[r²SCAN] RhSnPb [Ima2]: crystal density = 11.34 g/cm³, average nearest-neighbour interatomic distance = 2.820 Å, Sn–neighbour distance averaged over the 15 closest atoms = 3.296 Å, Pb–neighbour distance averaged over the 15 closest atoms = 3.304 Å
[PET-OMat-S (machine-learned potential)] L10 VIr [P4/mmm], Ni at the Ir position, substitution level 1/16: substitutional energy = 0.6 eV
[HSE06] (001)-oriented ullmannite-type IrBiTe surface, 13.0 Å slab (remark: doubtful: it includes the strain energy of another functional's geometry): γ_surf = 0.9 J/m²
[r²SCAN] (001)-oriented CaCoF4 surface [I4_1/a], 10.9 Å slab: IP = 5.8 eV
[PET-OMat-S (machine-learned potential)] TaNbAsP [Cc], neutral vacant Ta site (site 2 of 2), 32-atom simulation cell, with respect to the elemental phases: ΔE_f = 2.9 eV
[MS-B86bl] In4GaP2Sb3 [P1], neutral In vacancy (site 2 of 4), 30-atom cell, from the pure elements (remark: doubtful: it includes the strain energy of another functional's geometry): ΔE_f = 3.0 eV
[r²SCAN] (11-20)-oriented Rb2RhF6 surface [P-3m1], 11.8 Å slab: magnetic moment = 0.1 Bohr magnetons per atom
[r2SCAN+rVV10] Ag2HgGeS4 [I-42m], O at the S position, substitution level 1/16: substitutional energy = -0.8 eV